Crystal & Space group & System & Method & Formation energy [eV per atom] & measured \\
\hline
Co$_{3}$ScTi$_{2}$ & P4/mmm & - & DFT-r2SCAN & -0.39 & - \\
H$_{6}$Ni$_{2}$Th & P$\bar{6}$2m & - & DFT-r2SCAN & -0.10 & - \\
brannerite-type manganese metavanadate & C2/m & - & r2SCAN+U+rVV10 & -2.32 & formation enthalpy -477.9 kcal/mol (298 K, calorimetry) \\
Cl$_{4}$NaY & P$\bar{1}$ & - & r2SCAN+rVV10 & -2.52 & - \\
MnB4 & Im-3m & - & DFT-r2SCAN & 0.56 & - \\
Ga$_{2}$O$_{6}$Sr$_{3}$ & P2$_{1}$/c & - & r2SCAN0 & -2.60 & - \\
Cs$_{3}$InO$_{3}$ & P2$_{1}$/c & - & DFT-r2SCAN & -1.53 & - \\
Co$_{3}$Fe$_{2}$Mn & P4/mmm & - & OFR2 & -0.13 & - \\
ClCs$_{3}$O & Pnma & - & DFT-r2SCAN & -1.59 & - \\
FeO$_{8}$W$_{2}$Y & P$\bar{1}$ & - & r2SCAN+U & -2.48 & - \\
BPSi$_{2}$ & I$\bar{4}$2d & - & DFT-r2SCAN & -0.20 & - \\
In$_{3}$O$_{6}$V & R$\bar{3}$ & - & r2SCANh & -2.07 & - \\
AlO$_{3}$Sb & R$\bar{3}$ & - & DFT-r2SCAN & -2.38 & - \\
Na3Ca3AlAs4 & P63mc & - & DFT-r2SCAN & -1.05 & - \\
ThSi & Fm-3m & - & DFT-r2SCAN & -0.71 & ThSi (Pnma): formation enthalpy -126 kJ/mol (298 K) \\
simple cubic tin & - & no spin & r2SCAN+rVV10 & 0.10 & Sn (grey, Fd-3m): formation enthalpy -2.1 kJ/mol, or -0.0218 eV/atom (298 K) \\
Li$_{3}$PdSr & I4mm & - & DFT-r2SCAN & -0.22 & - \\
K$_{2}$HfF$_{6}$ (potassium hexafluorohafnate) & Fm$\bar{3}$m & - & DFT-r2SCAN & -3.62 & - \\
AlC$_{4}$Ti$_{8}$ & P6$_{3}$/mmc & - & DFT-r2SCAN & -0.75 & - \\
C$_{2}$HfTi & R$\bar{3}$m & - & DFT-r2SCAN & -0.99 & - \\
Pb$_{7}$SnTe$_{8}$ & Fm$\bar{3}$m & - & r2SCAN+rVV10 & -0.46 & - \\
Sc3MnNi8 & R3m & - & DFT-r2SCAN & -0.43 & - \\
F$_{5}$OV$_{2}$ & P1 & - & DFT-HSE06 & -3.19 & - \\
Fe$_{5}$Ni$_{7}$ & C2/m & - & DFT-r2SCAN & -0.07 & - \\